Compound  System  Functional  Remark  O 1s binding energy shift in the initial-state approximation, relative to the O mean in the pristine film [eV]  Initial-state chemical shift of the O 1s XPS binding energy from the same atom's defect-free value [eV]
amorphous In-Ga-O with In:Ga = 2:1  O atom (bonded to 4 In; to 4 In and 1 Ga without the defect; 2.70 Å from the defect) at an O vacancy holding one H (charge +1; as H on metal; the missing O was bonded to 1 In and 2 Ga; nearest metals Ga at 1.9 Å, Ga at 2.5 Å, In at 2.6 Å, In at 2.9 Å and Ga at 3.6 Å)  r2SCAN  not checked against measurements; a learned potential made the glass; without the cell's charged background, about 0.2 eV higher per unit of positive charge; with the core hole its sign may differ  -0.55  -0.12
amorphous 2:1:2 indium-gallium-zinc oxide  O atom (bonded to 2 In, 1 Ga and 1 Zn; 2.64 Å from the defect) at an O vacancy (charge 0; the missing O was bonded to 2 In and 2 Ga; nearest metals In at 1.9 Å, Ga at 2.1 Å, Ga at 2.2 Å, In at 2.4 Å and Zn at 2.9 Å)  r2SCAN  not checked against measurements; a learned potential made the glass; it may ionize in a larger cell; with the core hole its sign may differ  0.98  0.30
amorphous In-Zn-O with In:Zn = 2:1  O atom (bonded to 3 In and 1 Zn; 2.87 Å from the defect) at an O vacancy (charge +2; the missing O was bonded to 2 In and 2 Zn; nearest metals Zn at 2.1 Å, In at 2.4 Å, Zn at 2.5 Å, In at 2.7 Å and In at 3.2 Å)  r2SCAN  not checked against measurements; a learned potential made the glass; without the cell's charged background, about 0.2 eV higher per unit of positive charge; with the core hole its sign may differ  0.49  0.56
amorphous In-Ga-Zn oxide (In:Ga:Zn = 1:3:6)  O atom (bonded to 2 Ga and 2 Zn; 2.55 Å from the defect) at an O vacancy holding two H (charge 0; as two H on metals; the missing O was bonded to 2 Ga and 1 Zn; nearest metals Ga at 1.8 Å, Ga at 1.9 Å, Zn at 2.5 Å, Ga at 2.6 Å and Zn at 3.2 Å)  r2SCAN  not checked against measurements; a learned potential made the glass; with the core hole its sign may differ  0.98  -0.17
amorphous In-Ga-Zn oxide (In:Ga:Zn = 3:1:1)  O atom (bonded to 3 In and 1 Zn; 2.53 Å from the defect) at interstitial H (charge -1; as a hydroxyl; nearest metals Zn at 2.4 Å, In at 2.6 Å, Ga at 2.6 Å, In at 2.7 Å and In at 2.9 Å)  r2SCAN  not checked against measurements; a learned potential made the glass; metals trap two of the electrons, and in HSE06 such forms are almost never as stable as charge +1; includes a lasting rearrangement of the glass; without the cell's charged background, about 0.2 eV higher per unit of positive charge; with the core hole its sign may differ  -0.15  0.10
amorphous 2:1:3 indium-gallium-zinc oxide  O atom (bonded to 2 In and 1 Ga; 3.54 Å from the defect) at interstitial H (charge +1; as a hydroxyl; nearest metals Zn at 2.4 Å, In at 2.5 Å, Zn at 2.7 Å, In at 2.7 Å and Ga at 3.0 Å)  r2SCAN  not checked against measurements; a learned potential made the glass; includes a lasting rearrangement of the glass; without the cell's charged background, about 0.2 eV higher per unit of positive charge; with the core hole its sign may differ  -0.18  0.09
amorphous 1:3:2 indium-gallium-zinc oxide  O atom (neighbours Ga at 1.85 Å (which has 4 O), Zn at 2.07 Å (5 O), In at 2.09 Å (5 O); 2.43 Å from the defect) at an O vacancy (charge +2; the missing O was bonded to 1 In and 2 Ga; nearest metals Ga at 2.4 Å, In at 2.5 Å, Ga at 2.5 Å, Zn at 2.9 Å and Zn at 3.3 Å)  r2SCAN  not checked against measurements; a learned potential made the glass; without the cell's charged background, about 0.2 eV higher per unit of positive charge; with the core hole its sign may differ  0.15  -0.58
amorphous 1:4:1 indium-gallium-zinc oxide  O atom (bonded to 2 Ga and 1 Zn; 3.32 Å from the defect) at interstitial H (charge -1; as a hydroxyl; nearest metals Ga at 2.4 Å, In at 2.7 Å, Ga at 3.0 Å, Ga at 3.3 Å and Ga at 3.4 Å)  r2SCAN  not checked against measurements; a learned potential made the glass; metals trap two of the electrons, and in HSE06 such forms are almost never as stable as charge +1; includes a lasting rearrangement of the glass; without the cell's charged background, about 0.2 eV higher per unit of positive charge; with the core hole its sign may differ  0.21  0.24
amorphous Ga-Zn-O with Ga:Zn = 1:1  O atom (neighbours Ga at 1.83 Å (which has 4 O), Ga at 1.90 Å (4 O), Zn at 1.98 Å (4 O); 3.75 Å from the defect) at an O vacancy (charge 0; the missing O was bonded to 2 Ga and 2 Zn; nearest metals Ga at 1.2 Å, Ga at 1.6 Å, Zn at 2.4 Å, Zn at 2.4 Å and Zn at 3.4 Å)  r2SCAN  not checked against measurements; a learned potential made the glass; with the core hole its sign may differ  -0.31  -0.46
amorphous In-Ga-O with In:Ga = 1:5  O atom (neighbours Ga at 1.86 Å (which has 4 O), Ga at 1.93 Å (5 O), In at 2.06 Å (5 O); 3.76 Å from the defect) at an O vacancy (charge 0; the missing O was bonded to 3 Ga; nearest metals Ga at 1.5 Å, Ga at 1.6 Å, Ga at 2.3 Å, In at 3.5 Å and Ga at 3.7 Å)  r2SCAN  not checked against measurements; a learned potential made the glass; with the core hole its sign may differ  -0.22  -0.59
amorphous Ga-Zn-O with Ga:Zn = 1:5  O atom (bonded to 4 Zn; 3.24 Å from the defect) (the lower in shift of 2 such) at an O vacancy (charge 0; the missing O was bonded to 4 Zn; nearest metals Zn at 1.5 Å, Zn at 1.5 Å, Zn at 1.9 Å, Zn at 2.4 Å and Zn at 3.4 Å)  r2SCAN  not checked against measurements; a learned potential made the glass; with the core hole its sign may differ  -0.53  -0.09
amorphous-phase Ga₂O₃  O atom (bonded to 3 Ga; 2.59 Å from the defect) at an O vacancy holding one H (charge +1; as H on metal; the missing O was bonded to 3 Ga; nearest metals Ga at 1.8 Å, Ga at 2.2 Å, Ga at 2.3 Å, Ga at 3.1 Å and Ga at 3.6 Å)  r2SCAN  not checked against measurements; a learned potential made the glass; without the cell's charged background, about 0.2 eV higher per unit of positive charge; with the core hole its sign may differ  -0.12  0.11
amorphous In-Zn-O with In:Zn = 5:1  O atom (bonded to 2 In and 2 Zn; 3.60 Å from the defect) at interstitial H (charge -1; as a hydroxyl; nearest metals Zn at 2.5 Å, Zn at 2.6 Å, In at 2.7 Å, In at 2.7 Å and In at 2.8 Å)  r2SCAN  not checked against measurements; a learned potential made the glass; it may ionize in a larger cell; metals trap two of the electrons, and in HSE06 such forms are almost never as stable as charge +1; without the cell's charged background, about 0.2 eV higher per unit of positive charge; with the core hole its sign may differ  -0.18  -0.14
amorphous 2:3:1 indium-gallium-zinc oxide  O atom (neighbours Ga at 1.96 Å (which has 4 O), In at 2.22 Å (5 O), In at 2.27 Å (5 O), In at 2.30 Å (6 O); 2.42 Å from the defect) at an O vacancy (charge +2; the missing O was bonded to 4 In; nearest metals In at 2.2 Å, In at 2.4 Å, In at 2.6 Å, Ga at 2.7 Å and In at 2.8 Å)  r2SCAN  not checked against measurements; a learned potential made the glass; without the cell's charged background, about 0.2 eV higher per unit of positive charge; with the core hole its sign may differ  0.99  0.86
amorphous 3:2:1 indium-gallium-zinc oxide  O atom (bonded to 2 In and 2 Ga; to 1 In and 2 Ga without the defect; 3.93 Å from the defect) at interstitial H (charge -1; as a hydroxyl; nearest metals Ga at 2.4 Å, Ga at 2.5 Å, In at 2.6 Å, In at 2.9 Å and Ga at 3.3 Å)  r2SCAN  not checked against measurements; a learned potential made the glass; metals trap two of the electrons, and in HSE06 such forms are almost never as stable as charge +1; without the cell's charged background, about 0.2 eV higher per unit of positive charge; with the core hole its sign may differ  0.08  0.01
amorphous Ga-Zn-O with Ga:Zn = 2:1  O atom (bonded to 2 Ga and 1 Zn; 2.74 Å from the defect) at an O vacancy (charge 0; the missing O was bonded to 3 Ga; nearest metals Ga at 1.4 Å, Ga at 1.6 Å, Ga at 2.0 Å, Zn at 3.4 Å and Ga at 3.5 Å)  r2SCAN  not checked against measurements; a learned potential made the glass; with the core hole its sign may differ  -0.09  0.29